Simulation summary

Q: What does transition-state theory with Eckart tunneling on ωB97M-V//ωB97X-D3(BJ) give for the gas-phase reaction WCl5 + Si(OH)(OSiH3)3 → W(OSi(OSiH3)3)Cl4 + HCl (second reactant: a molecular model of a lone silanol; surface modeled: silica) (remark: not checked against measurements; overstated, as the saddle lies below the reactants; strong spin-orbit coupling is left out)?
A: The log10 of the reaction probability per collision (100 °C, high-pressure limit) is -5.3, the log10 of the reaction probability per collision (200 °C, high-pressure limit) is -5.7, the log10 of the reaction probability per collision (300 °C, high-pressure limit) is -6.0 and the log10 of the reaction probability per collision (400 °C, high-pressure limit) is -6.1.

Q: What does harmonic transition-state theory on r²SCAN+rVV10//rev-vdW-DF2 give for the splitting of surface-bound SiH$_{3}$I into adsorbed SiH$_{3}$ and one iodine adatom on the silicon-terminated (111) face of C54-structure TiSi$_{2}$ precovered with 15.4 extra silicon atoms per square nanometer (lateral cell area: 1.36 nm²) (remark: the same calculation in rev-vdW-DF2 missed its lab check on clean surfaces' barriers; the surface itself rearranges; the layer rearranges into a lower form than its reference; the layer is metastable)?
A: The log10 of the backward rate constant in s⁻¹ (300 °C, per site at unit coverages) is -5.2.

Task: estimate the optB88-vdW//rev-vdW-DF2 result for the (101) surface plane of Mo$_{5}$Si$_{3}$ (pentamolybdenum trisilicide) [I4/mcm] (outer planes as cut: Si/Mo/Mo/Si at depths of 0.0/0.4/1.1/1.5 Å, axes: 9.7 × 9.7 × 4.9 Å) (remark: not checked against measurements).
Answer: work function 4.6 eV

Q: What does HSE06-D3(BJ)//r²SCAN+rVV10 give for PCl3 adsorbed on a-Al$_{2}$O$_{3}$ with a surface OH coverage of 7.2 per nm² (slab cell with a surface area of 1.11 nm²) (remark: not checked against measurements; includes a surface proton's move; one patch of a glass that a learned potential made; the slab has a lower form)?
A: The molecular adsorption energy (negative if bound) is -0.90 eV.